Task: estimate the transition-state theory on optB88-vdW//r²SCAN+rVV10 result for the reaction O-H* + Hf(NMe2)4 → O-Hf(NMe2)3* + HNMe2 (Hf(NMe2)4 = tetrakis(dimethylamido)hafnium) at a full inhibitor layer of butyltrihydroxysilane (bound by Si(nBu)(OH)3 + OH* → SiC4H11O3* + H2O; 4.2 per nm²), less one molecule per cell, on amorphous HfO2 with 6.7 OH per nm² (1.19 nm² cell, gas at 10 Pa) (remark: not checked against measurements; one patch of a glass that a learned potential made; the inhibitors move aside, over an unknown barrier; the reference layer relaxed to a lower form; with estimated vibrations).
Answer: log10 of the first-order rate constant for reaction of the adsorbed species, in s⁻¹, at 250 °C -19.7

Task: estimate the transition-state theory on ωB97M-V//r²SCAN+rVV10 result for the reaction O-[C5H10F3Si]* + Ru(EtCp)2 → O-Ru(EtCp)* + [C5H10F3Si]EtCp (Ru(EtCp)2 = bis(ethylcyclopentadienyl)ruthenium) at a full inhibitor layer of (dimethylamino)dimethyl(3,3,3-trifluoropropyl)silane (bound by SiMe2(C2H4CF3)(NMe2) + H* → SiC5H10F3* + C2H7N; 2.1 per nm²), less one molecule per cell, on amorphous SiO2 film surface with an areal OH density of 4.1/nm² (A = 1.45 nm², P = 10 Pa) (remark: not checked against measurements; a higher saddle may lie on the way; an unconfirmed saddle; one patch of a glass that a learned potential made; the slab has a lower form; with estimated vibrations).
Answer: log10 of the first-order rate constant for reaction of the adsorbed species, in s⁻¹, at 250 °C -28.4

Task: estimate the transition-state theory on rev-vdW-DF2//r²SCAN+rVV10 result for the reaction MoO2Cl2 → MoOCl2* + O* on Si(100)-(2×1), with one H on each dimer atom (1.18 nm² cell, gas at 10 Pa) (remark: this method missed its lab check on sticking probabilities; a lower, reacted state exists; a spin crossing wasn't calculated; a structure isn't fully relaxed; the path was followed in a higher electronic state; with estimated vibrations).
Answer: log10 of the first-order rate constant for reaction of the adsorbed species, in s⁻¹, at 250 °C 2.1

Q: What does transition-state theory on optB88-vdW//r²SCAN+rVV10 give for the reaction [C2H6N]* + RuCpEt(CO)2 → [C2H6N]Ru(C5H5)Et(CO)* + CO (RuCpEt(CO)2 = dicarbonyl(cyclopentadienyl)(ethyl)ruthenium) at a full inhibitor layer of bis(dimethylamino)dimethylsilane (bound by SiMe2(NMe2)2 → SiC4H12N* + C2H6N*; 1.1 per nm²) on clean TiN (100) facet (A = 1.78 nm², P = 10 Pa) (remark: not checked against measurements; an unconfirmed saddle; its electronic state is in doubt; with estimated vibrations)?
A: The log10 of the first-order rate constant for reaction of the adsorbed species, in s⁻¹, at 250 °C is -11.0.